First-principles data

compound; space group; system; method; remark; result
PdNiSi2; P21/m; (010) slab, film 5.1 angstroms in thickness; DFT-LDA; -; "mean nearest-neighbour (NN) spacing 2.245 Å; geometric slab thickness excluding atomic radii 3.297 Å; separation of the closest pair of atoms 2.180 Å"
PdAuSn8; C222; (010) slab, film 5.8 angstroms in thickness; DFT (PBEsol); -; "mean nearest-neighbour (NN) spacing 2.757 Å; geometric slab thickness excluding atomic radii 2.739 Å; separation of the closest pair of atoms 2.747 Å"
Nb2C; P-3m1; (10-10) surface, 5.4 Å film; DFT (PBE); -; "mean nearest-neighbour (NN) spacing 2.127 Å; geometric slab thickness excluding atomic radii 3.999 Å; separation of the closest pair of atoms 2.096 Å"
chromium tantalate; Cmmm; (100) slab, film 9.8 angstroms in thickness; DFT (PBE); -; "mean nearest-neighbour (NN) spacing 1.925 Å; geometric slab thickness excluding atomic radii 8.918 Å; separation of the closest pair of atoms 1.835 Å"
BaZrGe2; Pmn21; (100) slab, film 3.9 angstroms in thickness; DFT-LDA; -; "mean nearest-neighbour (NN) spacing 2.711 Å; geometric slab thickness excluding atomic radii 2.706 Å; separation of the closest pair of atoms 2.484 Å"
CaMn2PAs; P3m1; (11-20) slab, film 3.7 angstroms in thickness; DFT-LDA; -; "mean nearest-neighbour (NN) spacing 2.350 Å; geometric slab thickness excluding atomic radii 2.415 Å; separation of the closest pair of atoms 2.193 Å"
YRh2Si2; I4/mmm; (100) slab, film 8.0 angstroms in thickness; r2SCAN meta-GGA; -; "mean nearest-neighbour (NN) spacing 2.485 Å; geometric slab thickness excluding atomic radii 6.219 Å; separation of the closest pair of atoms 2.339 Å"
thenardite (anhydrous sodium sulfate); Fddd; (001) slab, film 15.6 angstroms in thickness; DFT (PBE); -; "mean nearest-neighbour (NN) spacing 1.747 Å; geometric slab thickness excluding atomic radii 14.22 Å; separation of the closest pair of atoms 1.497 Å"
SnGeS2; Cm; (010) slab, film 5.9 angstroms in thickness; DFT (PBE); -; "mean nearest-neighbour (NN) spacing 2.440 Å; geometric slab thickness excluding atomic radii 3.886 Å; separation of the closest pair of atoms 2.197 Å"
GeSb2SeTe3; R3m; two-dimensional structure, 2 layers thick; rev-vdW-DF2; -; "mean nearest-neighbour (NN) spacing 2.929 Å; vertical distance between the top and bottom atoms 24.47 Å; average interlayer distance d 13.66 Å"
GaAlO3; R-3; (10-11) slab, film 12.2 angstroms in thickness; DFT (PBE); -; "mean nearest-neighbour (NN) spacing 1.848 Å; geometric slab thickness excluding atomic radii 12.00 Å; separation of the closest pair of atoms 1.757 Å"
CsCl-type ZrOs; -; (110) slab, film 11.6 angstroms in thickness; DFT (PBE); -; "mean nearest-neighbour (NN) spacing 2.781 Å; geometric slab thickness excluding atomic radii 9.363 Å; separation of the closest pair of atoms 2.687 Å"
L10 PtNi; P4/mmm; (110) slab, film 3.8 angstroms in thickness; DFT (PBEsol); -; "mean nearest-neighbour (NN) spacing 2.513 Å; geometric slab thickness excluding atomic radii 1.830 Å; separation of the closest pair of atoms 2.513 Å"
magnesium metagermanate; C2/m; (001) slab, film 5.7 angstroms in thickness; DFT (PBE); -; "mean nearest-neighbour (NN) spacing 1.802 Å; geometric slab thickness excluding atomic radii 4.569 Å; separation of the closest pair of atoms 1.712 Å"
HfNiGeSi; Pmn21; (100) slab, film 7.8 angstroms in thickness; DFT (PBEsol); -; "mean nearest-neighbour (NN) spacing 2.435 Å; geometric slab thickness excluding atomic radii 6.237 Å; separation of the closest pair of atoms 2.269 Å"
TaWMo3; Cm; (010) slab, film 4.5 angstroms in thickness; DFT (PBEsol); -; "mean nearest-neighbour (NN) spacing 2.557 Å; geometric slab thickness excluding atomic radii 2.376 Å; separation of the closest pair of atoms 2.532 Å"
Ni2GeSi; Pmc21; (010) surface, 17.2 Å film; DFT (PBE); -; "mean nearest-neighbour (NN) spacing 2.308 Å; geometric slab thickness excluding atomic radii 15.71 Å; separation of the closest pair of atoms 2.230 Å"
PdNi2; I4/mmm; (101) surface, 7.7 Å film; DFT (PBE); -; "mean nearest-neighbour (NN) spacing 2.454 Å; geometric slab thickness excluding atomic radii 6.359 Å; separation of the closest pair of atoms 2.384 Å"
PtCu2; P21/m; (100) slab, film 8.9 angstroms in thickness; r2SCAN meta-GGA; -; "mean nearest-neighbour (NN) spacing 2.481 Å; geometric slab thickness excluding atomic radii 7.478 Å; separation of the closest pair of atoms 2.444 Å"
alpha-tellurium monoiodide; P-1; two-dimensional structure, 1L; PBE+D3(BJ); -; "mean nearest-neighbour (NN) spacing 2.896 Å; vertical distance between the top and bottom atoms 4.654 Å; unit-cell parameter a 8.063 Å; lattice parameter b 10.02 Å"
LaPd2Al2; P4/nmm; (100) surface, 8.8 Å film; DFT (PBEsol); -; "mean nearest-neighbour (NN) spacing 2.595 Å; geometric slab thickness excluding atomic radii 6.881 Å; separation of the closest pair of atoms 2.467 Å"
Ta2Nb3N5; C2; (100) slab, film 10.3 angstroms in thickness; DFT (PBE); -; "mean nearest-neighbour (NN) spacing 2.147 Å; geometric slab thickness excluding atomic radii 9.267 Å; separation of the closest pair of atoms 1.993 Å"
MnFe; P4/mmm; (110) surface, 8.6 Å film; DFT (PBEsol); doubtful; "mean nearest-neighbour (NN) spacing 2.371 Å; geometric slab thickness excluding atomic radii 6.753 Å; separation of the closest pair of atoms 2.344 Å"
hexagonal zinc(II) selenide; -; (10-10) slab, film 3.5 angstroms in thickness; DFT (PBEsol); -; "mean nearest-neighbour (NN) spacing 2.367 Å; geometric slab thickness excluding atomic radii 1.685 Å; separation of the closest pair of atoms 2.367 Å"
tetragonal lead monoxide; -; two-dimensional structure, 2 layers thick; rev-vdW-DF2; -; "mean nearest-neighbour (NN) spacing 2.338 Å; vertical distance between the top and bottom atoms 7.548 Å; average interlayer distance d 5.141 Å"
AlBN2; R3m; (11-20) surface, 4.3 Å film; DFT (PBEsol); -; "mean nearest-neighbour (NN) spacing 1.574 Å; geometric slab thickness excluding atomic radii 3.075 Å; separation of the closest pair of atoms 1.442 Å"
hafnium titanate; P21; (001) slab, film 15.1 angstroms in thickness; DFT (PBEsol); -; "mean nearest-neighbour (NN) spacing 1.976 Å; geometric slab thickness excluding atomic radii 14.38 Å; separation of the closest pair of atoms 1.891 Å"
Na5Cl3Br2; C2/m; (100) surface, 9.1 Å film; DFT (PBEsol); -; "mean nearest-neighbour (NN) spacing 2.758 Å; geometric slab thickness excluding atomic radii 8.459 Å; separation of the closest pair of atoms 2.670 Å"
pyrite-type platinum diantimonide; -; (001) slab, film 13.1 angstroms in thickness; DFT (PBE); -; "mean nearest-neighbour (NN) spacing 2.661 Å; geometric slab thickness excluding atomic radii 11.22 Å; separation of the closest pair of atoms 2.644 Å"
InAlPAs; Pm; (010) slab, film 14.3 angstroms in thickness; DFT (PBEsol); -; "mean nearest-neighbour (NN) spacing 2.435 Å; geometric slab thickness excluding atomic radii 12.79 Å; separation of the closest pair of atoms 2.337 Å"
chalcopyrite copper gallium selenide; I-42d; (110) slab, film 3.9 angstroms in thickness; DFT (PBEsol); -; "mean nearest-neighbour (NN) spacing 2.349 Å; geometric slab thickness excluding atomic radii 2.812 Å; separation of the closest pair of atoms 2.321 Å"
CoFe; Cmme; (010) slab, film 6.0 angstroms in thickness; DFT (PBE); -; "mean nearest-neighbour (NN) spacing 2.412 Å; geometric slab thickness excluding atomic radii 4.058 Å; separation of the closest pair of atoms 2.389 Å"